- a Ga dangling bond (backed by three N) with added NH2 near the interface of Al2O3 on Al0.25Ga0.75N(0001), 0.8 Å into the Al0.25Ga0.75N from interface 1, the Ga face, (0001), of Al0.25Ga0.75N against Al2O3: HSE06 hybrid DFT (remark: one site in one model; the glass itself may hold the carrier; a lower structure may be missing; the passivant also bonds to other atoms; its depth differs with its charge; this method missed its lab check) ε(+2/0) − E_VBM, Al0.25Ga0.75N 0.71 eV
- an N dangling bond (backed by three Ga) with Se in place of the N near the interface of SiO2 on the polar faces of Al0.25Ga0.75N, 1.1 Å into the Al0.25Ga0.75N from interface 2, the N face, (000-1), of Al0.25Ga0.75N against SiO2: TASK (remark: one site in one model; the defect moves or rebonds away from this site; the same calculation in HSE06 missed its lab check) ε(+2/0) − E_VBM, Al0.25Ga0.75N 0.65 eV
- a Ga dangling bond (backed by three N) with added OH near the interface of Si3N4 on the polar faces of Al0.25Ga0.75N, 0.6 Å into the Al0.25Ga0.75N from interface 1, the metal face, (0001), of Al0.25Ga0.75N against Si3N4: r2SCAN meta-GGA (remark: one site in one model; a metastable level in HSE06; the glass itself may hold the carrier; a lower structure may be missing; the passivant also bonds to other atoms; the carrier is trapped on other atoms nearby; its depth differs with its charge; the same calculation in HSE06 missed its lab check) ε(+1/0) − E_VBM, Al0.25Ga0.75N 0.39 eV